Computed values

| Compound | Symmetry | Case | Theory | Remark | Result |
|---|---|---|---|---|---|
| wurtzite GaN with 33.3% Gd on the cation sublattice | - | (0001) film at -3% biaxial strain, one quasi-random Ga32Gd16N48 cell, lowest unconstrained path found for polarization reversal in 48 formula units | HSE06 on r2SCAN+rVV10 geometries | 4f levels left out | calculated electronic band gap (at the transition state) 2.88 eV |
| ZrO2 in the tetragonal P42/nmc structure with Ga replacing 6.25% of the cations, charge-balanced by vacancies on 1.56% of the O sites | - | clamped to the polar phase's (111) plane at +2% biaxial strain, in its own lowest orientation, one quasi-random Zr30Ga2O63 cell | LDA | the same calculation in r2SCAN+rVV10 missed its lab check; the tetragonal cell is distorted, and is tetragonal only on average | total energy relative to the ferroelectric orthorhombic (Pca2_1) film -8.7 meV per formula unit |
| the reaction Ru(EtCp)2* → Ru(cyclo[C(CHCH3)CHCHCHCH])(EtCp)* + H* on Al-terminated RuAl(100) precovered with 22.3 Ru per nm² | - | 1.61 nm² cell | rev-vdW-DF2 | this method missed its lab check on clean surfaces' barriers; an adsorbate's ring lies on the surface, and has nearly left its metal; it may split as it lands; the search may have missed a lower arrangement of the layer | activation energy (Ea) relative to the adsorbed reactant state 0.10 eV |
| ZrO2:Be (Pca2₁, 3.12% cation-site substitution, 1.56% of O sites vacant for charge balance) | - | (001) film at -2% biaxial strain, one quasi-random Zr31BeO63 cell, uniform polarization reversal with the polar and spacer layers swapping roles | PBEsol | the same calculation in r2SCAN+rVV10 missed its lab check; real films switch at far lower fields | Ec (intrinsic, max. path slope, forward) 6.7 MV/cm; intrinsic Ec from the steepest slope of the path (backward) 8.2 MV/cm |
| pristine (0001) facet of hexagonal-phase La2O3 | - | C atom (in C3H9Si; bonded to 3 H and Si; one of 3 alike) of reacted SiMe3Cl (split into C3H9Si (on O) and Cl (on La)), coverage 0.83 per nm² | PBEsol ΔSCF on r2SCAN+rVV10 geometries | not checked against measurements; other products may be lower; a little less sure, as it converged slowly | ΔEB(C 1s) relative to C bound to one Si and 3 H in gaseous (CH3)3SiCl -1.23 eV |
| monoclinic IGZO | P2/m | Sn_Ga–Zn_Ga complex, Ga and Zn ordered in rows, charge +1, spin 1/2, about C1 symmetry, nucleus: O with 1 Zn at 1.97 Å and 3 In at 2.17 to 2.19 Å, 2.87 Å from the atom with the most spin | HSE06 | - | p-projected spin magnetization within the atom's PAW sphere 0.039 electrons |
| hydroxylated anatase TiO2(001) slab with 4.7 terminally bound OH per nm² of surface | - | I atom (bonded to Ti of the surface) of reacted SiH2I2 (split into H2ISi (on O) and I (on Ti)), coverage 0.78 per nm² | PBEsol ΔSCF on r2SCAN+rVV10 geometries | not checked against measurements; the real surface's full reconstruction is left out; other products may be lower | ΔBE(I 3d5/2) vs. I bonded to Si in SiH2I2(g) -2.46 eV |
| hydroxylated ZrO2(-111) of the monoclinic phase, with 4.5 bridging OH groups per nm² | - | reaction O-Ti(OiPr)3* + H2O → O-Ti(OH)(OiPr)2* + iPrOH (co-reactant's ligand exchange; following O-H* + Ti(OiPr)4 → O-Ti(OiPr)3* + iPrOH; the grafted Ti is bonded to two O of the surface), 1.33 nm² cell | HSE06-D3(BJ)//r2SCAN+rVV10 | not checked against measurements | pre-reaction adsorption energy (negative = energetically favorable) -0.59 eV; energy of the separated products relative to the separated reactants 0.31 eV; ΔE from infinitely separated reactants to infinitely separated products for the best of the sites tested 0.24 eV; E(adsorbed products before desorption) − E(separated reactants) 0.15 eV; desorption energy E_des of the gaseous product 0.16 eV |
| amorphous TiSi2O6 | - | one NO molecule, at one cell's lowest site, centred 2.92 Å from the nearest atom of the undisturbed glass, closest contact N to O 2.69 Å, at rest | r2SCAN+rVV10 | a learned potential made the glass; the search can miss sites where the gas takes an electron or reacts | sum of the net Bader charges of the molecule's atoms -0.01 e; on-molecule spin as a fraction of the free-molecule spin (S/S_free) 0.96; molecular bond length 1.164 Å; largest single-atom displacement of the glass network 0.03 Å; glass strain energy 0.00 eV |
| reaction (CH3)2NNH2* → CH3N(CH2)NH2* + H* on Ru(0001) precovered with 1.3 COD per nm² | - | 1.59 nm² cell, cod: 1,5-cyclooctadiene | rev-vdW-DF2 | - | C–H distance in the transition state, breaking bond 1.45 Å; magnitude of the imaginary frequency at the transition state in the rigid-slab approximation 954 cm-1; Bader charge on the adsorbate in the transition state (net) -0.05 e; change in forward activation energy on including zero-point energy -0.16 eV |
| interstitial Cu in amorphous TaC | - | relaxed from the largest voids, mean over sites | r2SCAN | not checked against measurements; a learned potential made the glass; an estimate, as the glass settled further at some sites; the glass settled further at some sites | solution energy with bulk copper as the reference state 0.00 eV |
| amorphous In-Ga-Zn oxide (In:Ga:Zn = 3:2:1) | - | O atom (bonded to 2 In and 1 Ga; 3.98 Å from the defect) at interstitial H (charge -1; as a hydroxyl; nearest metals Ga at 2.4 Å, In at 2.5 Å, In at 2.8 Å, In at 3.0 Å and In at 3.6 Å) | LAK on r2SCAN geometries | such values missed their lab check; a learned potential made the glass; it may ionize in a larger cell; metals trap two of the electrons, and in HSE06 such forms are almost never as stable as charge +1 | NQCC C_Q for ¹⁷O 5.16 MHz |
| Au | Fm-3m | Ag migration by the vacancy mechanism, on Au's site, paired with a vacancy of Au | r2SCAN | not checked against measurements | Em (3D) 0.54 eV; highest saddle-point energy for solute jumps, relative to the most stable solute–vacancy pair 0.54 eV; impurity–vacancy binding energy (positive if attractive) 0.00 eV |
| α-gallium nitride | - | B_Ga–N_i complex, charge +1, Cs symmetry | r2SCAN | - | bond length r(N–N) in the defect center 1.271 Å; average distance between the defect B atom and 4 neighboring N atoms 1.620 Å; net μ_spin 2 Bohr magnetons |
| gaseous NbH2(HCOO)Cp2 | - | - | ωB97X-D3(BJ) | - | dipole moment 3.92 D |
| β-Si3N4(0001), bare and reconstructed | - | one impact of a neutral 50 eV Ar atom, incident along the normal, aimed at a point 0.1 Å from the highest atom, which is N, on a line that passes 0.10 Å from N at the top and 1.47 Å from Si 0.6 Å below the top, slab at 0 K, at the moment of the greatest force on the projectile | r2SCAN+rVV10 on r2SCAN geometries | not checked against measurements; one trajectory, not a mean | P.E. w.r.t. the resting slab and a non-interacting projectile 17.49 eV |
| amorphous SiO2 surface with 1.4 free OH/nm² | - | etch step (*O)2SiF2 + Cl2(g) → (*O)SiClF2 + *OCl (Cl2 breaking the Si-O back bond; once the site has reacted with 1 HF), at the Si that starts bonded to F at 1.58, F at 1.58, O at 1.59 and O at 1.61 Å, whose 1.61 Å bond breaks, 1.45 nm² cell | HSE06-D3(BJ)//r2SCAN+rVV10 | one patch of a glass that a learned potential made; one site of one small amorphous model; the surface is metastable, as it has a lower form | calculated thin-slab bandgap (before the etch step, surface states included) 7.12 eV; highest occupied level of the slab relative to the vacuum level before reaction -9.14 eV; slab conduction band minimum (CBM) including surface states, relative to vacuum, before reaction -2.01 eV |
| S_O near the interface of monolayer MoS2 capped with amorphous SiO2 | - | 2.5 Å into the amorphous SiO2 from interface 2, at a site bonded to 2 Si | HSE06+D3(BJ) | one site in one model; shallow levels aren't counted | charge state of lowest formation energy for EF from Ev to Ec of monolayer MoS2 0.00 e |
| reaction Hf(CH3O)(MeCp)(CH3)* → Hf(MeCp)(CH3)* + CH3O* on Hf/N-terminated HfN(100) | - | - | rev-vdW-DF2 | this method missed its lab check | activation energy (Ea) relative to the adsorbed reactant state 1.20 eV |
| Cl on O's site in amorphous In-Ga-Zn oxide (In:Ga:Zn = 1:2:1) | - | - | HISS | a learned potential made the glass; not checked against measurements; a lower hop is often missed; one hop doesn't show how mobile it is | site-to-site standard deviation of the lowest single-hop migration barrier of Cl in charge state +1 0.37 eV |
| *CHNH2 → *CHNH + *H on Mo5Si3(110) (Si-terminated) | - | - | harmonic transition-state theory on rev-vdW-DF2 | this method missed its lab check on barriers | log10 of the forward rate constant in s⁻¹ at 200 °C 2.5; log10 of the forward rate constant in s⁻¹ at 300 °C 4.4; log10 of the forward rate constant in s⁻¹ at 400 °C 5.8; log10 of the site-normalized backward rate constant in s⁻¹ at unit coverages, 300 °C -0.6 |
| Si(110) covered with hydrogen except at the reacting site | - | band of the Si-H stretch of SiH bonded to Ge and two Si (one mode per cell) beside the reacting site before the step PH3(g) → PH2* + H* (at two bonded surface atoms (bare Ge and bare Ge)), 1.3 nm² cell | PBEsol | - | average length of the stretching bonds 1.513 Å |
| dication [Mn(H3SiO4)(H2O)5]²⁺ in water | - | octahedral, quintet, ligand bound by 1 O, protonated at O ×3; ligand, in any protonation state: silicate | B3LYP-D4/C-PCM with 12 explicit outer waters | - | Mn–O(ligand) distance (mean) 1.815 Å; mean bond length ⟨Mn–Ow⟩ 2.091 Å; no. of H-bonds donated to outer H₂O 10; number of solute–outer water hydrogen bonds with the solute as acceptor 2 |
| gaseous HfCpCl2 | - | name: dichloro(cyclopentadienyl)hafnium | G0W0@ωB97X-D3(BJ)//ωB97X-D3(BJ) | not checked against measurements | vertical ionization energy from occupied level 7 (counted from the HOMO, degenerate levels as one) 13.9 eV; vertical ionization energy from occupied level 8 (counted from the HOMO, degenerate levels as one) 14.3 eV; vertical ionization energy from occupied level 9 (counted from the HOMO, degenerate levels as one) 14.5 eV; vertical ionization energy from occupied level 10 (counted from the HOMO, degenerate levels as one) 18.3 eV; vertical ionization energy from occupied level 11 (counted from the HOMO, degenerate levels as one) 18.7 eV; vertical ionization energy from occupied level 12 (counted from the HOMO, degenerate levels as one) 23.3 eV |